First-principles data

BaCaTi2O6 in P4/mmm, #123 by GLLB-SC => CBM effective mass 0.74 m_0